Computed values

beta-lutetium borate by PBEsol -> me* 0.47 m_0
Zn3STe2 (space group I-4m2, no. 119) by PBEsol -> me* 0.10 m_0
ordered Ba0.25Sr0.75F2 (space group Pm-3m, no. 221) by GLLB-SC -> me* 0.56 m_0
magnesite (MgCO3) (space group R-3c), +1% biaxial strain in the (0001) plane, other dimensions held by PBEsol -> me* 1.16 m_0
Li8Se3O (space group Pm-3m, no. 221) by PBE -> me* 0.42 m_0
ordered Al0.25Sc0.25In0.5N (space group R3m, no. 160) by PBEsol -> me* 0.37 m_0
KTcS4 (potassium technetium sulfide) (space group I41/a, no. 88) by r²SCAN -> me* 1.16 m_0
zinc-blende CdTe (space group F-43m), +1.2% biaxial strain in the (001) plane by PBE -> me* 0.05 m_0; vs experiment: unstrained CdTe (F-43m): electron mass = 0.1 m_e (298 K)
rock-salt RbCl (space group Fm-3m) by PBEsol -> me* 0.42 m_0; vs experiment: electron mass = 1 m_e (polaron mass, low magnetic field, approximate, cyclotron resonance)
3C-silicon carbide, uniaxial ε_[110] = +2.4%, ε⊥ = 0 by WC (remark: doubtful: differences from other cells or methods may come from unequal k-meshes, smearings or other settings) -> me* 0.30 m_0; vs experiment: unstrained SiC (zincblende, F-43m): electron mass = 0.31 m_e
hexagonal lanthanum oxysulfide (space group P-3m1, no. 164) by PBE+D3(BJ) (remark: doubtful) -> me* 1.01 m_0
ordered Ga0.75Al0.25As (space group R3m, no. 160) by LDA -> me* 0.04 m_0
w-boron arsenide by PBE -> me* 0.32 m_0
GaBNP (space group P3m1, no. 156), +3% biaxial strain in (0001), no Poisson relaxation by revPBE -> me* 0.23 m_0
marcasite-type ruthenium diarsenide (space group Pnnm, no. 58) by rSCAN -> me* 0.73 m_0
zinc blende gallium phosphide by r²SCAN -> me* 0.31 m_0; vs experiment: electron mass = 0.25 m_e (n-type, cyclotron mass, B along [100], pulsed-field cyclotron resonance)